DFT results

| compound | case | method | remark | result |
|---|---|---|---|---|
| HBr on α-quartz SiO₂(0001) with 9.7 F per nm² | intact molecule, surface coverage 0.70 nm^-2 | ωB97M-V//r2SCAN+rVV10 | not checked against measurements | adsorption energy (negative if bound) -0.19 eV |
| SiH₃CH₃ on Si-terminated NiSi₂(111) with 5.2 preadsorbed CH₂CHCH₂ per nm² | cell cross-section 1.15 nm^2 | rev-vdW-DF2 | this method missed its lab check on clean surfaces; the surface itself rearranges; the layer has a lower arrangement that the search missed; the search may have missed a lower arrangement of the layer | adsorption energy E_ads (negative = bound) -0.30 eV; change in adsorption energy relative to the clean surface (positive = weaker binding) -0.03 eV |
| CoCp(CO)2 adsorbed on 4H-SiC(0001), with one H on each top Si atom | intact molecule, surface coverage 1.02 nm^-2 | RPBE-D3//r2SCAN+rVV10 | not checked against measurements | adsorption energy (negative if bound) -0.42 eV |
| WF6 adsorbed on GaAs(100)-(2×2), ending in As dimers with one H each | coverage 0.78 per nm², intact | r2SCAN+rVV10 | not checked against measurements | adsorption energy (negative if bound) -0.40 eV |
| N* on clean Re(0001) | adsorbate surface density 0.95 × 10¹⁸ m⁻² | vdW-DF2 | the same calculation in r2SCAN+rVV10 missed its lab check | adsorption energy (negative if bound) -6.20 eV; adsorption energy per half N₂ molecule consumed, free N₂ as reference -1.09 eV |
| H₂O adsorbed on CO-precovered Mo(110) with 12.5 CO per nm² | cell cross-section 1.12 nm^2 | optB88-vdW//rev-vdW-DF2 | the same calculation in rev-vdW-DF2 missed its lab check on clean surfaces | adsorption energy E_ads (negative = bound) -0.31 eV; change in adsorption energy relative to the clean surface (positive = weaker binding) 0.37 eV |
| Ta(NtBu)(NEt2)3 adsorbed on fluorinated rutile SnO2(110), with 4.7 terminal F and 4.7 bridging F per nm² | intact molecule, surface coverage 0.58 nm^-2 | RPBE-D3//r2SCAN+rVV10 | not checked against measurements; the gap nearly closes, so it's sensitive to the cell and method; depends on the slab's thickness | adsorption energy (negative if bound) -2.67 eV |
| (CH3)2NNH2 adsorbed on Ir(111) precovered with 7.8 NH per nm² | 1.03 nm² cell | optB88-vdW//rev-vdW-DF2 | the same calculation in rev-vdW-DF2 missed its lab check on clean surfaces; the layer has a lower arrangement that the search missed | adsorption energy E_ads (negative = bound) -0.86 eV |
| incoming I atom adsorbed on Ru(0001) with 9.8 O per nm² already on the surface | cell cross-section 1.02 nm^2 | RPBE//rev-vdW-DF2 | the same calculation in rev-vdW-DF2 missed its lab check on clean surfaces | adsorption energy E_ads (negative = bound) -2.07 eV; change in adsorption energy relative to the clean surface (positive = weaker binding) 0.91 eV |
| TaI₅ adsorbed on the Si-terminated TaSi₂(10-12) surface pre-covered by 13.8 H nm⁻² | cell cross-section 1.53 nm^2 | RPBE//rev-vdW-DF2 | the same calculation in rev-vdW-DF2 missed its lab check on clean surfaces | adsorption energy E_ads (negative = bound) 0.37 eV |
| SiH2I2 adsorbed on Si-terminated PtSi(011) (axes b < a < c) precovered with 3.8 CH3 per nm² | cell cross-section 1.58 nm^2 | optB88-vdW//rev-vdW-DF2 | the same calculation in rev-vdW-DF2 missed its lab check on clean surfaces | adsorption energy E_ads (negative = bound) -0.72 eV |
| Si3H8 adsorbed on Si-terminated tetragonal WSi2(112) precovered with 4.0 N(CH3)2 per nm² | 1.24 nm² cell | RPBE//rev-vdW-DF2 | the same calculation in rev-vdW-DF2 missed its lab check on clean surfaces | adsorption energy E_ads (negative = bound) 0.26 eV; change in adsorption energy relative to the clean surface (positive = weaker binding) -0.02 eV |